Calculated properties

| formula | space group | method | ΔE_f [eV atom⁻¹] |
|---|---|---|---|
| TlBa2LaCu2O7 | Pmm2 | r²SCAN | -2.05 |
| NbMoBe4C4 | P63/mmc, No. 194 | r²SCAN | -0.29 |